{"formula": "a-InZnO (In:Zn = 2:1)", "case": "10 O atoms (those within 4 Å of the defect) at an O vacancy (charge +2; the missing O was bonded to 4 In and 1 Zn; nearest metals Zn at 2.3 Å, In at 2.4 Å, In at 2.4 Å, In at 2.5 Å and In at 2.8 Å)", "xc": "r2SCAN meta-GGA", "remark": "not checked against measurements; a learned potential made the glass; includes a lasting rearrangement of the glass; without the cell's charged background, about 0.2 eV higher per unit of positive charge", "mean initial-state O 1s binding-energy shift (relative to the same atoms without the defect) [eV]": 0.05}
{"formula": "amorphous In-Ga-Zn oxide (In:Ga:Zn = 3:1:2)", "case": "12 non-hydroxyl O atoms (those within 4 Å of the defect) at interstitial H (charge -1; as a hydroxyl; nearest metals Ga at 2.6 Å, In at 2.7 Å, In at 2.7 Å, Zn at 2.8 Å and Zn at 2.8 Å)", "xc": "r2SCAN meta-GGA", "remark": "not checked against measurements; a learned potential made the glass; metals trap two of the electrons, and in HSE06 such forms are almost never as stable as charge +1; includes a lasting rearrangement of the glass; without the cell's charged background, about 0.2 eV higher per unit of positive charge", "mean initial-state O 1s binding-energy shift (relative to the same atoms without the defect) [eV]": -0.12}
{"formula": "In2O3 with an amorphous structure", "case": "11 O atoms (those within 4 Å of the defect) at an O vacancy (charge 0; the missing O was bonded to 4 In; nearest metals In at 1.7 Å, In at 2.2 Å, In at 2.3 Å, In at 2.6 Å and In at 3.8 Å)", "xc": "r2SCAN meta-GGA", "remark": "not checked against measurements; a learned potential made the glass; it may ionize in a larger cell; includes a lasting rearrangement of the glass", "mean initial-state O 1s binding-energy shift (relative to the same atoms without the defect) [eV]": 0.11}
{"formula": "a-GaZnO (Ga:Zn = 1:5)", "case": "12 O atoms (those within 4 Å of the defect) at an O vacancy holding one H (charge -1; as H on metal; the missing O was bonded to 1 Ga and 3 Zn; nearest metals Ga at 1.7 Å, Zn at 1.8 Å, Zn at 2.3 Å, Zn at 2.6 Å and Zn at 3.1 Å)", "xc": "r2SCAN meta-GGA", "remark": "not checked against measurements; a learned potential made the glass; it may ionize in a larger cell; metals trap two of the electrons, and in HSE06 such forms are almost never as stable as charge +1; without the cell's charged background, about 0.2 eV higher per unit of positive charge", "mean initial-state O 1s binding-energy shift (relative to the same atoms without the defect) [eV]": -0.16}